crystal	symmetry	functional	remark	formation energy [eV per atom]
TaMo3Se2S4Te2	Cm	rev-vdW-DF2	doubtful: it includes the strain energy of another functional's geometry	-0.76
MnAg3S4	I-42m	HSE06	doubtful: it includes the strain energy of another functional's geometry	-0.11
Nb2ReWSe8	Cm	PET-OMat-S (machine-learned potential)	doubtful: it includes the strain energy of another functional's geometry	-0.67
Sb4TeSe5	Cm	BEEF-vdW	-	-0.24
LuScCl4Br2	C2	rev-vdW-DF2	-	-2.26
YZr4N4	I4/m	LDA	doubtful: it includes the strain energy of another functional's geometry	-1.95
ordered Ba0.5Sr0.5Sn2O3	Amm2	AM05	doubtful: it includes the strain energy of another functional's geometry	-1.80
HgIn2PbI2Cl2	Cm	r2SCAN	-	-0.81